{"compound": "Ca3Ag3As2P", "space_group": "P-62m, hexagonal", "method": "MS2", "remark": "doubtful: it includes the strain energy of another functional's geometry", "enthalpy of mixing ΔH_mix from the P-62m end members CaAgAs and CaAgP [meV atom⁻¹]": 10.04}